First-principles data

## La2PdPt4Ge3 (space group P-4m2, no. 115)
DFT (r2SCAN) results
real part of the dielectric function at 633 nm: -0.92
ε2 at 633 nm: 16

## PdTi2S6 (space group P-1, no. 2)
r2SCAN+rVV10 results
electron effective mass at 7° from the a axis: 0.24 m_0
electron effective mass me* at 15° from c: 1.1 m_0
me* at 15° from the (010) plane normal: 2.7 m_0